Simulation summary

[PET-OMAD-S+D3(BJ) (machine-learned potential)] C2H6Cd (#14) (remark: without LO-TO splitting): highest optical phonon frequency at Γ = 3059 1/cm
[DFT-r2SCAN] GeSiCSn (#24): harmonic average of the effective mass of holes over crystal directions = 0.225 m_e
[DFT-r2SCAN] Mo2NbSnS8 (#38), uniaxial strain ∥ [001]: -2.4%, transverse dimensions constant: density of electronic states g(E) within roughly 0.4 eV on either side of the Fermi level = 0.361 states/eV per atom
[r2SCANh] InGa6P4Sb3 (#8), uniaxial strain ε = +1% along [010]: theoretical direct band gap = 0.867 eV, median optical excitation energy = 4.338 eV